Calculated properties

MoLi2N2 (P-3m1, no. 164) by DFT-HSE06 => magnetic moment per atom 0.1 μB/atom
CaBaP2S6 (Pc, no. 7) by DFT-PBE => V/N 25 Å^3/atom
Ti2MgO4 (R3m, no. 160) by DFT-r2SCAN => maximum local magnetic moment 0.63 μB, magnetization 0.00 T, absolute value of the spin polarization at EF 0.0 %, FM stabilisation energy against the most favourable competing order -10.9 meV per magnetic atom
MoOCl3 (P42nm, no. 102) by DFT-PBE => maximum local magnetic moment 0.36 μB, magnetization 0.00 T, FM stabilisation energy against the most favourable competing order -2 meV per magnetic atom
Bi2Ge2Se5 (P-3m1, no. 164) by r2SCAN+rVV10 => magnetic moment per atom 0.0 μB/atom
U2Pa5N12 (P-1, no. 2) by DFT-PBE => magnetic moment per atom 0.1 μB/atom
Cs2KOsO6 (Fmm2) by DFT-r2SCAN => maximum local magnetic moment 0.80 μB, magnetization 0.06 T
CrSrHO2 (P3121, no. 152) by DFT-PBE => magnetic moment per atom 0.0 μB/atom
RuReP (Pnma, no. 62) by DFT-r2SCAN => shear modulus 143 GPa, Young's modulus E 370 GPa
NiBa8Si (P4/nmm, no. 129) by DFT-r2SCAN => magnetization 0.00 T, FM stabilisation energy against the most favourable competing order 118 meV per magnetic atom
Be2SiON2 (I-4m2) by AFQMC on cohesion (with the RPA's size correction) => E_coh (AFQMC) 5.95 eV/atom, correlation share of E_coh 30 %
KCsSbCl6 (P-1, no. 2) by HSEsol => computed minimum direct band gap 1.23 eV, density 3.04 g/cc
TaAgCl7 (P-1, no. 2) by r2SCAN+rVV10 => density 3.92 g/cc, E_hull (compound itself excluded from the hull) 54 meV per atom, cohesive energy (E_coh) 3.54 eV/atom, density of states at the Fermi energy 0.07 per eV per atom
InGa3 (Cm) by DFT-r2SCAN => magnetic moment per atom 0.0 μB/atom
AlCa3As3 (Pnma, no. 62) by DFT-r2SCAN => formation energy from the elements -1.3 eV/atom
NiYLaO4 (Cmc21, no. 36) by DFT-r2SCAN => density 6.45 g/cc, E_hull (compound itself excluded from the hull) 78 meV per atom, cohesive energy (E_coh) 6.39 eV/atom